DFT results

crystal & space group & theory & remark & result \\
\hline
hcp tungsten & - & PW91 & - & density of states within about 0.2 eV of the Fermi energy 1.012 states/eV per atom \\
ZrSiO4 & R-3m & MACE-MPA-0 (machine-learned potential) & doubtful: the cell is unstable against strain in DFT & elastic constant C$_{11}$ 257.7 GPa; elastic constant C$_{12}$ 204.8 GPa; elastic constant C$_{13}$ 212.0 GPa; elastic constant C$_{33}$ 359.1 GPa; elastic constant C$_{44}$ 205.4 GPa \\